Task: estimate the HSE06 result for RbNd2CuS4 (Cmcm) (remark: 4f levels left out).
Answer: computed Eg (direct) 1.87 eV